NV (charge state −1) in diamond with a C-13 isotope fraction of 2.4% under an applied strain of (+0.5, +0.5, 0)%
functional: PBE (216 sites) and PyCCE
A$_{iso}$(¹³C, C1): 117 MHz
average number of nuclear-spin memories per center: 0.847
T2* (Ramsey): 0.587 µs